Crystal  Symmetry  Case  Functional  Result
CsRbAu  Cmcm  -  DFT-r2SCAN  lowest plasma energy Ep over electric-field directions 1.75 eV; solar-weighted absorptance of a planar surface 69 %; T_vis (daylight, 200 nm thick film) 2 %; plasma frequency anisotropy ωp,mid/ωp,max along the principal axes 0.79
CaAl₂Te₄  #82  -  DFT-r2SCAN  pressure coefficient of the mean refractive index 101.05 10⁻³ per GPa; largest longitudinal-mode acousto-optic figure of merit 372.46 10⁻¹⁵ s³/kg; largest Brillouin scattering figure of merit n⁷p²/ρv 3386.7 10⁻⁹ m² s/kg
cubic perovskite RbMgH₃  -  carriers: holes  PBEsol, with HSE06's band energies  μh (best axis, full matrix elements) 260 cm²/(V s); p-type weighted mobility μp(md*/m0)^(3/2) 520 cm²/(V s); hole momentum relaxation time 100 fs; acoustic-phonon share of the inverse hole mobility 1/μh (nearest 5%) 20 %; m*_DOS,h (HSE06 bands) 1.59 m₀
Ag₂Mo₂O₇  #2  -  DD-RSH-CAM with spin-orbit coupling  computed minimum direct energy gap less the fundamental gap with the dielectric-dependent range-separated hybrid DD-RSH-CAM 0.03 eV
Li2PdH4  Cmce  -  G0W0 from r2SCAN (with r2SCAN's spin-orbit coupling added)  computed direct QP gap (G₀W₀+SOC) 2.39 eV; computed difference between the direct and fundamental band gaps (G0W0+SOC) 0.29 eV
Li3HSe  Pm-3m  -  G0W0 with the Bethe-Salpeter equation (from r2SCAN)  G0W0-BSE energy of the first direct exciton 5.52 eV; computed excitonic binding energy entering the optical bandgap 0.49 eV
Sr3Hg2  P4/mbm  -  r2SCAN+rVV10  formation energy per atom -0.48 eV atom⁻¹
SbSI  #156  -  r2SCAN+rVV10 with independent particles and r2SCAN+rVV10's gap, where absorption reaches 1 per μm  photon energy at which the absorption coefficient reaches 1 μm⁻¹ 1.70 eV